At the r²SCAN level, an O atom (bonded to 2 In and 2 Zn; 2.63 Å from the defect) at interstitial H (charge -1; as H on metal; nearest metals In at 2.0 Å, In at 2.1 Å, In at 2.8 Å, In at 3.0 Å and Zn at 3.0 Å) in amorphous indium-zinc oxide (2:1 In:Zn) (remark: such values missed their lab check; a learned potential made the glass; usually not the lowest form at this charge; includes a lasting rearrangement of the glass) shows a ¹⁷O quadrupole coupling C_Q (eQV_zz/h) of 2.79 MHz and an electric field gradient asymmetry parameter of 0.85. At the HSE06 on r2SCAN geometries level, an O atom (bonded to 1 In and 2 Ga; 1.99 Å from the defect) at interstitial H (charge +1; as a hydroxyl; nearest metals In at 2.6 Å, In at 2.8 Å, In at 2.8 Å, Ga at 3.3 Å and In at 3.6 Å) in amorphous In-Ga oxide (In:Ga = 2:1) (remark: such values missed their lab check; a learned potential made the glass) shows a ¹⁷O quadrupole coupling C_Q (eQV_zz/h) of 2.93 MHz. At the LAK on r2SCAN geometries level, an O atom (bonded to 1 In and 2 Ga at 1.87 to 2.11 Å) in amorphous multicomponent oxide with In, Ga and Zn cations in a mole ratio of 2:3:1 (defect-free, quenched sample 3) (remark: such values missed their lab check; a learned potential made the glass) shows a ¹⁷O quadrupole coupling C_Q (eQV_zz/h) of 5.54 MHz. At the r2SCAN with semicore states level, an O atom (bonded to 3 In and 1 Zn at 2.06 to 2.27 Å) in amorphous multicomponent oxide with In, Ga and Zn cations in a mole ratio of 3:2:1 (defect-free, quenched sample 5) (remark: such values missed their lab check; a learned potential made the glass) shows a ¹⁷O quadrupole coupling C_Q (eQV_zz/h) of 3.08 MHz. At the r2SCAN with semicore states level, an O atom (bonded to 3 In at 2.05 to 2.09 Å) in amorphous indium-gallium oxide (1:2 In:Ga) (defect-free, quenched sample 8) (remark: such values missed their lab check; a learned potential made the glass) shows a ¹⁷O quadrupole coupling C_Q (eQV_zz/h) of 5.30 MHz. At the LAK on r2SCAN geometries level, an O atom (bonded to 3 Ga; 3.65 Å from the defect) at an O vacancy (charge +2; the missing O was bonded to 1 In and 2 Ga; nearest metals Ga at 1.7 Å, Ga at 2.3 Å, In at 2.5 Å, Ga at 3.0 Å and Ga at 3.2 Å) in amorphous indium-gallium oxide (1:5 In:Ga) (remark: such values missed their lab check; a learned potential made the glass) shows a ¹⁷O quadrupole coupling C_Q (eQV_zz/h) of 5.65 MHz.